1. α-cristobalite SiO$_{2}$(101) with 4.9 Q³ silanols/nm², C atom (in C12H14Hf; bonded to H, 2 C and Hf; one of 8 alike) of the adsorbed product of the step O-Hf(MeCp)2(OMe)* + H → O-Hf(MeCp)2* + MeOH (earlier: Hf(MeCp)2Me(OMe) binds at O-H and loses Me as CH4), surface concentration Γ = 0.61 nm⁻²: r2SCAN+rVV10 (remark: the product may have lower forms) carbon–hydrogen bond length 1.08 angstrom, bonded C–C distance 1.42 angstrom, carbon–hafnium bond length 2.47 angstrom, vertical position with respect to the top non-H surface atom prior to adsorption 3.3 angstrom